{"compound": "Zr₄Si₂CN", "space_group": "#164", "system": "constrained to the Ti₄Si₂CN lattice", "method": "r2SCAN-L", "calculated bandgap energy [eV]": 0.0}
{"compound": "BiSbS3", "space_group": "Pmn21", "method": "DFT-LDA", "remark": "doubtful: it includes the strain energy of another functional's geometry", "formation energy [eV per atom]": -0.4}